Ca1 Fe2 O4 Sr1 (No. 123)
functional: r2SCAN+U+rVV10
net magnetic moment μ: 0.00 μB/atom